Simulation summary

crystal & symmetry & system & method & remark & formation energy [eV] \\
\hline
Mo3ReS4Te4 & Pm & neutral native S interstitial, 24-atom simulation cell, with respect to the elemental phases & LDA & doubtful: it includes the strain energy of another functional's geometry & 2.25 \\
vacancy-ordered double perovskite Rb2WCl6 & Fm-3m & neutral Cl vacancy, 36-atom cell, from the pure elements & PBEsol & - & 3.19 \\
TaWS2Se2 & P3m1 & neutral W-on-Ta antisite, 24-atom simulation cell, with respect to the elemental phases & PET-MAD-S 1.6 (machine-learned potential) & doubtful: it includes the strain energy of another functional's geometry & 0.72 \\
wurtzite CdTe & P63mc & neutral H interstitial, 36-atom cell, Te-rich & AM05 & doubtful: it includes the strain energy of another functional's geometry & 1.73 \\
GeSi5C5Sn & Cm & neutral Si monovacancy (site 5 of 5), 36-atom simulation cell, with respect to the elemental phases & PBEsol & doubtful & -0.33 \\
GaAl5N6 & P3m1 & neutral O interstitial, 48-atom cell, from the pure elements & PBEsol & - & 1.23 \\
Ge3N4 & I-43d & neutral native Ge interstitial, 28-atom supercell, Ge-rich conditions & PET-OMat-S+D3(BJ) (machine-learned potential) & - & 7.26 \\
NbMo2TaS8 (niobium molybdenum tantalum sulfide) & P-6m2 & neutral interstitial H atom, 36-atom simulation cell, with respect to the elemental phases & r2SCAN & doubtful: it includes the strain energy of another functional's geometry & -0.45 \\